Relaxed structures from a DFT study of the etch step (*Si)2SiBr2 → the surface without it + SiBr2(g) (SiBr2 leaving; once the site has reacted with 1 Br2) on Si(100)-(2×1), with one Br on each dimer atom

They can include metastable forms and reference structures, such as a clean host or a free molecule. Learned potentials proposed many of the starting structures, and made any amorphous part.

A slab (Br8H16Si55), relaxed in r2SCAN+rVV10 with the first 32 atoms held:
79
Lattice="10.8715 0 0 0 10.8715 0 0 0 27.5" pbc="T T F"
H 0.806 0.806 6.004
H 6.24 0.804 6
H 1.912 1.912 6.004
H 7.349 1.914 6
H 3.524 3.524 6.004
H 8.958 3.522 6
H 4.63 4.63 6.004
H 10.067 4.632 6
H 0.804 6.24 6
H 6.242 6.242 6.004
H 1.914 7.349 6
H 7.348 7.348 6.004
H 3.522 8.958 6
H 8.959 8.959 6.004
H 4.632 10.067 6
H 10.066 10.066 6.004
Si 0 0 6.927
Si 5.436 0 6.927
Si 2.718 2.718 6.927
Si 8.154 2.718 6.927
Si 0 5.436 6.927
Si 5.436 5.436 6.927
Si 2.718 8.154 6.927
Si 8.154 8.154 6.927
Si 4.077 1.359 8.286
Si 9.513 1.359 8.286
Si 1.359 4.077 8.286
Si 6.795 4.077 8.286
Si 4.077 6.795 8.286
Si 9.513 6.795 8.286
Si 1.359 9.513 8.286
Si 6.795 9.513 8.286
Si 8.135 0.019 9.644
Si 5.486 2.668 9.625
Si 10.861 2.734 9.638
Si 2.686 5.468 9.633
Si 5.42 8.165 9.638
Si 10.864 8.162 9.63
Si 8.167 5.412 9.667
Si 2.742 10.859 9.667
Si 4.097 4.056 10.845
Si 1.368 1.393 10.959
Si 1.323 6.831 11.031
Si 6.761 6.785 10.959
Si 9.497 9.529 10.955
Si 6.813 1.34 11.092
Si 9.528 4.049 11.076
Si 4.105 9.497 11.076
Si 10.866 0.037 12.271
Si 2.765 2.794 12.251
Si 5.36 5.388 12.251
Si 8.117 8.16 12.27
Si 0.017 5.44 12.434
Si 2.713 8.137 12.434
Si 8.191 2.682 12.494
Si 5.472 10.835 12.495
Si 4.026 1.413 13.682
Si 6.741 4.127 13.682
Si 1.698 4.33 13.68
Si 3.823 6.455 13.68
Si 9.42 6.818 13.684
Si 1.335 9.605 13.685
Si 9.65 1.332 13.83
Si 6.821 9.375 13.829
Si 10.483 8.542 14.846
Si 2.227 0.565 14.921
Si 0.673 2.442 14.908
Si 7.589 5.926 14.92
Si 5.712 7.48 14.908
Si 5.302 2.851 15.013
Si 8.784 10.241 15.038
Br 6.534 1.618 16.376
Br 4.047 4.109 16.379
Br 0.439 7.715 16.754
Br 2.762 0.094 17.027
Br 0.12 2.903 17.017
Br 8.061 5.392 17.026
Br 5.251 8.034 17.016
Br 8.719 10.306 17.281
